Calculated properties

When In substituting for Ti in AgMnTiS4 [Imma] (1 in 4) is calculated with PBEsol+DMFT, the largest paramagnetic-state d-shell local moment at long times is 3.190 μ_B and the largest instantaneous d-shell magnetic moment is 3.427 μ_B.